Computed values

BrCl5Li2Sr2 (space group #1)
functional: MACE-MPA-0 (machine-learned potential)
bulk elastic modulus: 7 GPa

AgAlCu (space group #164), lattice fixed to that of PtCuAl
functional: r2SCAN-L
theoretical bandgap energy: 0.00 eV

BaPbWO6 (space group P312), at 4 GPa
functional: r2SCAN meta-GGA
mean atomic volume: 15.6 Å3/atom

AgCuO2 (space group #47)
functional: DFT (PBEsol)
λ: 0.653
mean free path l_e of conduction electrons at room temperature: 3.429 nm

AsBK3P (space group #9)
functional: WC
ΔH_f: -0.35 eV/atom

CsCa2TaO5 (space group Immm)
functional: r2SCAN meta-GGA
remark: doubtful
hole effective mass (harmonic mean over directions): 1.846 m_0

FeGaPb (space group #216)
functional: DFT (PBEsol)
remark: not the ground state
elastic stiffness coefficient c12: 49.44 GPa
elastic stiffness coefficient c44: 23.72 GPa
highest spin magnetic moment among all atomic sites: 1.871 μ_B
ν_VRH: 0.331
v_L (polycrystal): 3.349 km s⁻¹
transverse elastic wave velocity in the polycrystal: 1.682 km s⁻¹

CaPb2SnTe4 (space group #10)
functional: r2SCAN meta-GGA
ΔH_f: -0.79 eV/atom